- Cu (Fm-3m), substitutional Al-S pair (both on Cu sites), 108-site supercell, pair separation 2.83 Å, lattice-site separation 2.53 Å, 4 common host neighbors: PBEsol on rescaled r²SCAN geometries (remark: the same calculation in r2SCAN missed its lab check on indium's pairs in Cu and Ag) E_b (positive if bound) -0.074 eV